According to DFT (r2SCAN), the (1 1 0) monoclinic Ta3Mo8 surface (No. 12) (8.3 Å film) has a work function of 4.0 eV.
At the hybrid DFT (HSE06) level, the (0 1 0) monoclinic Ca2RhGeSn surface (No. 12) (6.6 Å film) shows a work function of 3.6 eV.
At the WC level, the (1 0 0) tetragonal BaMg2AuSi surface (No. 107) (9.1 Å film) shows a work function of 3.2 eV.
At the DFT (r2SCAN) level, the (1 0 0) tetragonal Ni2CuAl surface (No. 119) (7.1 Å film) shows a work function of 4.7 eV.
At the DFT (PBEsol) level, a (110)-oriented film of Co2ZnSi (about 11 Å thick (on the ordered crystal's own axes), with Fe for the outermost Co) shows a work function of 4.9 eV.
According to HSE03, the (10-10) hexagonal Ca2PdAl3 surface (No. 194) (9.7 Å film) has a work function of 3.0 eV.
At the DFT (PBEsol) level, the (1 0 0) tetragonal Ca4PbTe5 surface (No. 139) (6.7 Å film) shows a work function of 4.1 eV.
At the WC level, the (11-20) hexagonal CaLaPd4Ga2 surface (No. 187) (10.9 Å film) shows a work function of 3.3 eV.
According to DFT (PBEsol), a neutral Se-site vacancy (site 6 of 7) in a sheet of V2Pt3S3Se7 (30-atom cell) (remark: doubtful) has a work function of 5.3 eV.
At the HISS level, the (0 1 0) monoclinic MgSc5N6 surface (No. 12) (14.2 Å film) shows a work function of 4.4 eV.
At the optB88-vdW level, the (1 1 0) orthorhombic Fe3Al2B2 surface (No. 65) (5.7 Å film) shows a work function of 4.4 eV.
According to DFT (PBEsol), the (0 1 0) orthorhombic CaMg5Pt6 surface (No. 65) (12.7 Å film) has a work function of 4.1 eV.